Computed values

theta-Al2O3, Al vacancy neighboring N replacing O, charge -2, spin 1, on the Al site with 4 O at a mean 1.77 Å and the O site with 3 Al at a mean 1.83 Å, about Cs symmetry, nucleus: Al with 6 O at 1.81 to 2.08 Å, part of the defect, 6.33 Å from the atom with the most spin; r2SCAN on HSE06 geometries; ²⁷Al quadrupolar coupling constant: -11.4 MHz; N↑ − N↓ in the atom's Voronoi cell: 0.000 electrons
AlN, Zn replacing Al neighboring Ti replacing Al, charge +1, spin 1/2, about Cs symmetry, nucleus: Al with 4 N at 1.87 to 1.90 Å, 1.9 Å from the atom with the most spin, mean of 2 alike; r2SCAN on HSE06 geometries; ²⁷Al quadrupolar coupling constant: 4.36 MHz; N↑ − N↓ in the atom's Voronoi cell: -0.003 electrons